Formula & System & Theory & Remark & Defect level (+2/-1) measured from the valence band edge of monoclinic HfO$_2$ [eV] \\
\hline
O vacancy with added N near the interface of monoclinic HfO$_2$(001) on amorphous SiO$_2$ & z = 2.5 Å into m-HfO$_2$, with z = 0 at interface 1 & TASK & one site in one model; the same calculation in HSE06 missed its lab check & 1.31 \\